DFT results

Formula  Symmetry  Case  Functional  Remark  Result
a-InZnO (In:Zn = 1:5)  -  O atom (bonded to 4 Zn at 1.93 to 2.49 Å), defect-free, quenched sample 3  DFT (r2SCAN)  such values missed their lab check; a learned potential made the glass  NQCC C_Q for ¹⁷O 3.43 MHz; electric-field-gradient (EFG) asymmetry η 0.29
reaction Al(dmap)(CH3)* → Al(CH3)* + dmap* on Al/Cu-terminated θ-CuAl2(101)  -  dmap: 1-dimethylamino-2-propoxide  RPBE//rev-vdW-DF2  -  forward activation barrier from the adsorbed reactant 1.26 eV
SiO2 on Si(111)  -  Si atom (bonded to 4 O at 1.59 to 1.64 Å; 4.0 Å from the defect's centre; 2.2 Å into the amorphous SiO2 from the interface) at an O dangling bond (backed by one Si) (charge 0; spin moment 1 μB; 4.2 Å into the amorphous SiO2 from the interface) in a stack  r²SCAN ΔSCF on HSE06 geometries  atoms' shifts narrowly missed their lab check; one small model of the interface; the mean of any spin-split line; atoms move off their sites; the defect has rebonded away from its first site; the frozen core made Si's shifts 12% too large in test molecules; includes this model's interface dipole  binding-energy shift of the Si 2p photoemission line from its mean position in the defect-free Si interior 3.92 eV
Zr4Al3  P6/mmm  antisite disorder, long-range order parameter 0.01, where 1 is ordered and 0 random, atoms at rest, averaged over directions  LDA + Kubo-Greenwood on PBEsol geometries  not checked against measurements; the lattice partly rebuilt itself on relaxing; a cell changed shape, which a film might not allow  electrical resistivity in the T → 0 limit 168 μΩ-cm